First-principles data

Zn_Ga substitutional defect at the interface between Ag(110) and GaAs(110), 0.73×10¹⁴ cm⁻² by DFT (r2SCAN) (remark: an idealized interface; this method failed its lab check on Si and Ge) => ΔΦBn (doped − undoped) 0.01 eV
Sn substituting for Si at the TiSi(001)/Si(111) interface, 0.49×10¹⁴ cm⁻² by DFT (r2SCAN) (remark: an idealized interface; this method failed its lab check) => ΔΦBn (doped − undoped) -0.01 eV
S substituting for Si at the TiSi(001)/Si(111) interface, 1.95×10¹⁴ cm⁻² by DFT (r2SCAN) (remark: a lone dopant may differ; an idealized interface; this method failed its lab check) => ΔΦBn (doped − undoped) -0.10 eV
Ga in place of Si at the interface of C49-TiSi2(021) on Si(110), 1.19×10¹⁴ per cm² by hybrid DFT (HSE06) (remark: an idealized interface; the same calculation in r2SCAN failed its lab check) => ΔΦBn (doped − undoped) 0.13 eV